First-principles data

r2SCAN predicts that an O atom (bonded to 1 In, 1 Ga and 1 Zn; 2.73 Å from the defect) at an O vacancy holding two H (charge +2; as one H on metal and a hydroxyl; the missing O was bonded to 3 In and 1 Zn; nearest metals In at 1.8 Å, Zn at 2.0 Å, In at 2.4 Å, In at 2.6 Å and Ga at 3.5 Å) in non-crystalline InGaZnO4 (remark: not checked against measurements; a learned potential made the glass; includes a lasting rearrangement of the glass; without the cell's charged background, about 0.2 eV higher per unit of positive charge; with the core hole its sign may differ) has an O 1s XPS binding energy shift (initial-state approximation) referenced to the mean of all O sites in the defect-free film of 0.07 eV and an initial-state O 1s core-level binding energy shift relative to the same atom in the defect-free structure of 0.14 eV.